Q: What does ωB97X-D3(BJ) give for the gas-phase oxidative addition Ru(acac)2(CO) + CH3CH2I → Ru(C2H5)(acac)2I(CO) (acac: acetylacetonate)?
A: The net charge on the Ru atom in reactant 1 by Hirshfeld partitioning is 0.49 e, the r(C-I) for the reacting bond of reactant 2 is 2.13 Å, the Mayer bond index for the C-I bond that reacts in the second reactant is 1.03 and the Hirshfeld partial charge on C at the reaction site of the second reactant is -0.08 e.